Calculated properties

1. Ge2Si [C2/m, no. 12], +0.5% biaxial strain in the (001) plane: PBEsol lattice parameter a 13.18 Å, cell parameter along the b axis 3.986 Å, c-axis lattice parameter 5.575 Å, ρ 4.346 g/cm^3, mean NN distance 2.395 Å, shortest bond length from Si to its first coordination sphere 2.357 Å